First-principles data

* the gas-phase protolysis Co(acac)2 + (CH3)2NNH2 → Co(CH3N(CH3)NH)(acac) + Hacac, Hacac: acetylacetone (enol), acac: acetylacetonate: PBE0-D3(BJ)//ωB97X-D3(BJ) (remark: the same calculation in ωB97M-V missed its lab check on transition metals' reaction enthalpies; a ground state's spin is unsure) 298 K reaction enthalpy 128.9 kJ mol⁻¹
* the gas-phase protolysis MoBr4 + (CH3)3CNH2 → Mo((CH3)3CNH)Br3 + HBr: ωB97M-V//ωB97X-D3(BJ) (remark: this method missed its lab check on transition metals' reaction enthalpies) 298 K reaction enthalpy 8.5 kJ mol⁻¹, Gibbs free energy of reaction at 100 °C and 1 bar 12.0 kJ mol⁻¹, Gibbs free energy of reaction at 200 °C and 1 bar 13.2 kJ mol⁻¹, Gibbs free energy of reaction at 300 °C and 1 bar 14.2 kJ mol⁻¹, Gibbs free energy of reaction at 400 °C and 1 bar 15.1 kJ mol⁻¹
* gas-phase reaction between Al(CH₃)₂Cl and GeH₂ yielding the insertion product Al(GeH₂CH₃)(CH₃)Cl: PW6B95-D3(BJ)//ωB97X-D3(BJ) 298 K reaction enthalpy -159.2 kJ mol⁻¹
* protonolysis reaction B(CH₃)₃(g) + PH₃(g) → CH₃B(CH₃)PH₂(g) + CH₄(g): r²SCAN-D4//ωB97X-D3(BJ) 298 K reaction enthalpy -23.0 kJ mol⁻¹
* protonolysis reaction InHCl₂(g) + H₂(g) → InH₂Cl(g) + HCl(g): ωB97M-V//ωB97X-D3(BJ) 298 K reaction enthalpy 93.4 kJ mol⁻¹, Gibbs free energy of reaction at 100 °C and 1 bar 85.7 kJ mol⁻¹, Gibbs free energy of reaction at 200 °C and 1 bar 83.8 kJ mol⁻¹, Gibbs free energy of reaction at 300 °C and 1 bar 82.0 kJ mol⁻¹, Gibbs free energy of reaction at 400 °C and 1 bar 80.3 kJ mol⁻¹
* ligand redistribution ZrCl₄(g) + SiF₄(g) → ZrCl₃F(g) + SiClF₃(g): PW6B95-D3(BJ)//ωB97X-D3(BJ) (remark: not checked against measurements) 298 K reaction enthalpy 35.5 kJ mol⁻¹
* formation of IrOCl(CO)₂ and N₂ from IrCl(CO)₂ and N₂O by gas-phase O-atom transfer: ωB97M-V//ωB97X-D3(BJ) (remark: this method missed its lab check on transition metals' reaction enthalpies; a ground state's spin is unsure; strong spin-orbit coupling is left out) 298 K reaction enthalpy -91.2 kJ mol⁻¹, Gibbs free energy of reaction at 100 °C and 1 bar -94.8 kJ mol⁻¹, Gibbs free energy of reaction at 200 °C and 1 bar -96.0 kJ mol⁻¹, Gibbs free energy of reaction at 300 °C and 1 bar -97.3 kJ mol⁻¹, Gibbs free energy of reaction at 400 °C and 1 bar -98.8 kJ mol⁻¹
* protonolysis reaction SiH₂I₂(g) + CH₃CH₂OH(g) → SiH₂IOCH₂CH₃(g) + HI(g): ωB97M-V//ωB97X-D3(BJ) 298 K reaction enthalpy -32.1 kJ mol⁻¹, Gibbs free energy of reaction at 100 °C and 1 bar -27.0 kJ mol⁻¹, Gibbs free energy of reaction at 200 °C and 1 bar -25.2 kJ mol⁻¹, Gibbs free energy of reaction at 300 °C and 1 bar -23.4 kJ mol⁻¹, Gibbs free energy of reaction at 400 °C and 1 bar -21.7 kJ mol⁻¹
* the gas-phase ligand exchange Hf(CH3O)(CH3)3 + Al(CH3)3 → Hf(CH3)4 + Al(CH3O)(CH3)2: ωB97M-V//ωB97X-D3(BJ) (remark: not checked against measurements) 298 K reaction enthalpy 53.4 kJ mol⁻¹, Gibbs free energy of reaction at 100 °C and 1 bar 55.9 kJ mol⁻¹, Gibbs free energy of reaction at 200 °C and 1 bar 55.8 kJ mol⁻¹, Gibbs free energy of reaction at 300 °C and 1 bar 55.6 kJ mol⁻¹, Gibbs free energy of reaction at 400 °C and 1 bar 55.2 kJ mol⁻¹
* gas-phase ligand exchange TaH3Cp2 + Al(CH3)3 → TaH3(CH3)Cp + Al(CH3)2Cp: PBE0-D3(BJ)//ωB97X-D3(BJ) (remark: not checked against measurements) 298 K reaction enthalpy 193.9 kJ mol⁻¹
* gas-phase abstraction Ni(Me-amd)2 + CH3 → Ni(CH3NC(CH3)NCH2)(Me-amd) + CH4, Me-amd: N,N'-dimethylacetamidinate: PBE0-D3(BJ)//ωB97X-D3(BJ) (remark: the same calculation in ωB97M-V missed its lab check on transition metals' reaction enthalpies; spin-contaminated) 298 K reaction enthalpy -91.9 kJ mol⁻¹
* protonolysis reaction TaCl₃I₂(g) + HI(g) → TaCl₂I₃(g) + HCl(g): ωB97M-V//ωB97X-D3(BJ) (remark: this method missed its lab check on transition metals' reaction enthalpies) 298 K reaction enthalpy 16.0 kJ mol⁻¹, Gibbs free energy of reaction at 100 °C and 1 bar 21.0 kJ mol⁻¹, Gibbs free energy of reaction at 200 °C and 1 bar 22.5 kJ mol⁻¹, Gibbs free energy of reaction at 300 °C and 1 bar 24.0 kJ mol⁻¹, Gibbs free energy of reaction at 400 °C and 1 bar 25.6 kJ mol⁻¹
* the gas-phase protolysis SiBr2F2 + HF → SiBrF3 + HBr: CCSD(T)//ωB97X-D3(BJ) 298 K reaction enthalpy -66.2 kJ mol⁻¹
* the gas-phase protolysis Ru(NH2)F4 + NH3 → Ru(NH2)2F3 + HF: r²SCAN-D4//ωB97X-D3(BJ) (remark: the same calculation in ωB97M-V missed its lab check on transition metals' reaction enthalpies) 298 K reaction enthalpy -52.3 kJ mol⁻¹
* gas-phase silylation MoH2Cp2 + Si2Cl6 → MoH(SiCl3)Cp2 + SiHCl3: ωB97M-V//ωB97X-D3(BJ) (remark: not checked against measurements) 298 K reaction enthalpy -96.4 kJ mol⁻¹, Gibbs free energy of reaction at 100 °C and 1 bar -95.0 kJ mol⁻¹, Gibbs free energy of reaction at 200 °C and 1 bar -95.3 kJ mol⁻¹, Gibbs free energy of reaction at 300 °C and 1 bar -95.7 kJ mol⁻¹, Gibbs free energy of reaction at 400 °C and 1 bar -96.2 kJ mol⁻¹
* protonolysis reaction Al(CH₃)₂(OH)(g) + H₂O(g) → Al(CH₃)(OH)₂(g) + CH₄(g): CCSD(T)//ωB97X-D3(BJ) 298 K reaction enthalpy -142.7 kJ mol⁻¹
* ligand redistribution WHBr₄(g) + SiH₄(g) → WH₂Br₃(g) + SiH₃Br(g): ωB97M-V//ωB97X-D3(BJ) (remark: not checked against measurements; strong spin-orbit coupling is left out) 298 K reaction enthalpy -8.8 kJ mol⁻¹, Gibbs free energy of reaction at 100 °C and 1 bar -21.2 kJ mol⁻¹, Gibbs free energy of reaction at 200 °C and 1 bar -25.0 kJ mol⁻¹, Gibbs free energy of reaction at 300 °C and 1 bar -29.1 kJ mol⁻¹, Gibbs free energy of reaction at 400 °C and 1 bar -33.2 kJ mol⁻¹
* protonolysis reaction TaH(CH₃)₂Cl₂(g) + H₂(g) → TaH₂(CH₃)Cl₂(g) + CH₄(g): PW6B95-D3(BJ)//ωB97X-D3(BJ) (remark: the same calculation in ωB97M-V missed its lab check on transition metals' reaction enthalpies) 298 K reaction enthalpy -10.0 kJ mol⁻¹
* protonolysis reaction MoH₂Cl₂(g) + H₂(g) → MoH₃Cl(g) + HCl(g): PW6B95-D3(BJ)//ωB97X-D3(BJ) (remark: the same calculation in ωB97M-V missed its lab check on transition metals' reaction enthalpies) 298 K reaction enthalpy 144.4 kJ mol⁻¹
* protonolysis reaction Hf(OH)₃I(g) + H₂O(g) → Hf(OH)₄(g) + HI(g): r²SCAN-D4//ωB97X-D3(BJ) (remark: the same calculation in ωB97M-V missed its lab check on transition metals' reaction enthalpies) 298 K reaction enthalpy 27.8 kJ mol⁻¹
* ligand redistribution NbF₅(g) + GeH₄(g) → NbHF₄(g) + GeH₃F(g): ωB97M-V//ωB97X-D3(BJ) (remark: not checked against measurements) 298 K reaction enthalpy 104.6 kJ mol⁻¹, Gibbs free energy of reaction at 100 °C and 1 bar 95.4 kJ mol⁻¹, Gibbs free energy of reaction at 200 °C and 1 bar 92.8 kJ mol⁻¹, Gibbs free energy of reaction at 300 °C and 1 bar 90.1 kJ mol⁻¹, Gibbs free energy of reaction at 400 °C and 1 bar 87.4 kJ mol⁻¹
* protonolysis reaction Al(CH₃)₂I(g) + HI(g) → Al(CH₃)I₂(g) + CH₄(g): ωB97M-V//ωB97X-D3(BJ) 298 K reaction enthalpy -141.4 kJ mol⁻¹, Gibbs free energy of reaction at 100 °C and 1 bar -137.6 kJ mol⁻¹, Gibbs free energy of reaction at 200 °C and 1 bar -136.4 kJ mol⁻¹, Gibbs free energy of reaction at 300 °C and 1 bar -135.0 kJ mol⁻¹, Gibbs free energy of reaction at 400 °C and 1 bar -133.4 kJ mol⁻¹
* ligand redistribution WO₂(C₂H₅)Cl(g) + Zn(C₂H₅)₂(g) → WO₂(C₂H₅)₂(g) + Zn(C₂H₅)Cl(g): r²SCAN-D4//ωB97X-D3(BJ) (remark: not checked against measurements) 298 K reaction enthalpy -23.8 kJ mol⁻¹
* the gas-phase oxidative addition CuCp + SiH2Cl2 → Cu(SiH2Cl)CpCl: ωB97M-V//ωB97X-D3(BJ) (remark: this method missed its lab check on transition metals' reaction enthalpies; a species has a lower, rearranged form; the bond is only partly broken in the product) 298 K reaction enthalpy -29.9 kJ mol⁻¹, Gibbs free energy of reaction at 100 °C and 1 bar 28.5 kJ mol⁻¹, Gibbs free energy of reaction at 200 °C and 1 bar 45.3 kJ mol⁻¹, Gibbs free energy of reaction at 300 °C and 1 bar 62.0 kJ mol⁻¹, Gibbs free energy of reaction at 400 °C and 1 bar 78.7 kJ mol⁻¹
* ligand redistribution ScH₂Cl(g) + BH₃(g) → ScH₃(g) + BH₂Cl(g): PW6B95-D3(BJ)//ωB97X-D3(BJ) (remark: not checked against measurements) 298 K reaction enthalpy 131.8 kJ mol⁻¹
* gas-phase silylation Sc(Me-amd)Cp2 + Si2H6 → Sc(SiH3)Cp2 + SiH3N(C(CH3)(NCH3))(CH3), Me-amd: N,N'-dimethylacetamidinate: PBE0-D3(BJ)//ωB97X-D3(BJ) (remark: not checked against measurements) 298 K reaction enthalpy 128.3 kJ mol⁻¹
* protonolysis reaction MoO₂(OH)Br(g) + H₂O(g) → MoO₂(OH)₂(g) + HBr(g): ωB97M-V//ωB97X-D3(BJ) (remark: this method missed its lab check on transition metals' reaction enthalpies) 298 K reaction enthalpy 25.3 kJ mol⁻¹, Gibbs free energy of reaction at 100 °C and 1 bar 28.9 kJ mol⁻¹, Gibbs free energy of reaction at 200 °C and 1 bar 29.7 kJ mol⁻¹, Gibbs free energy of reaction at 300 °C and 1 bar 30.3 kJ mol⁻¹, Gibbs free energy of reaction at 400 °C and 1 bar 30.7 kJ mol⁻¹
* gas-phase protolysis Nb(N(CH₃)₂)5 + H₂O₂ → Nb(N(CH₃)₂)4(OOH) + HN(CH₃)₂: PW6B95-D3(BJ)//ωB97X-D3(BJ) (remark: the same calculation in ωB97M-V missed its lab check on transition metals' reaction enthalpies) 298 K reaction enthalpy -68.6 kJ mol⁻¹
* formation of PtOCl₂(CO)₂ and N₂ from PtCl₂(CO)₂ and N₂O by gas-phase O-atom transfer: PW6B95-D3(BJ)//ωB97X-D3(BJ) (remark: the same calculation in ωB97M-V missed its lab check on transition metals' reaction enthalpies; a species has a lower, rearranged form; strong spin-orbit coupling is left out) 298 K reaction enthalpy 166.7 kJ mol⁻¹
* the gas-phase ligand exchange WH3Br2 + AlH3 → WH4Br + AlH2Br: PBE0-D3(BJ)//ωB97X-D3(BJ) (remark: not checked against measurements; strong spin-orbit coupling is left out) 298 K reaction enthalpy -2.8 kJ mol⁻¹
* gas-phase silylation reaction GeH₄ + SiHCl₃ → GeH₃SiCl₃ + H₂: PBE0-D3(BJ)//ωB97X-D3(BJ) (remark: not checked against measurements) 298 K reaction enthalpy -8.7 kJ mol⁻¹
* ligand redistribution ZrH₂Cl₂(g) + BH₃(g) → ZrH₃Cl(g) + BH₂Cl(g): PW6B95-D3(BJ)//ωB97X-D3(BJ) (remark: not checked against measurements) 298 K reaction enthalpy 118.8 kJ mol⁻¹